DFT results

With r²SCAN, we obtain for Au6CuIn2 (P4_2/mnm, No. 136) an interband ε2 (0.5 eV) of 102, an interband ε2 (0.75 eV) of 91, an interband ε2 (1 eV) of 30, an interband ε2 (1.25 eV) of 16, an interband ε2 (1.5 eV) of 17 and an interband ε2 (2 eV) of 12.
Calculations on Fe2NbPt3 (P4/mmm, No. 123) with r²SCAN yield an electrons per atom (filled shells, Nb 4d) of 4.2, a band centre from the Fermi level (filled shells, Nb 4d) of -2.71 eV, an electrons per atom (filled shells, Fe 3d) of 6.5, a band centre from the Fermi level (filled shells, Fe 3d) of -3.39 eV, an electrons per atom (filled shells, Pt 5d) of 9.0 and a band centre from the Fermi level (filled shells, Pt 5d) of -3.97 eV.
With r²SCAN, we obtain for YMoFe11 (Imm2) a field gradient Vzz (Y) of 1.35 ×10²¹ V/m², a field gradient's asymmetry (Y) of 0.24, a field gradient Vzz (Mo) of 6.52 ×10²¹ V/m², a field gradient's asymmetry (Mo) of 0.91, a quadrupole coupling size (Mo) of 3.47 MHz and a highest NQR line (Mo) of 0.931 MHz.
Calculations on AuCoZr2 (P4/mmm, No. 123) with r²SCAN yield a magnetic moment of 0.00 μB/atom.
With r²SCAN, we obtain for CdF5KRb2 (Immm, No. 71) an energy above hull of 55 meV/atom, a cohesive energy of 3.61 eV/atom and a density of 3.87 g/cm³.
Calculations on C12H10Br2CdN4S4 (P21212) with r2SCAN+rVV10 yield a hole mass (along c) of 1.9 m_e.
With r2SCAN+rVV10, we obtain for C6H6N4 (P2_1/c, No. 14) a nearest neighbours (H–N) of 1.05 Å, a nearest neighbours (C–H) of 1.08 Å, a nearest neighbours (C–N) of 1.32 Å and a nearest neighbours (C–C) of 1.38 Å.
With r²SCAN, we obtain for NiPd5 (P-62m, No. 189) a magnetisation of 0.36 T and a spin polarisation at Fermi level of -67 %.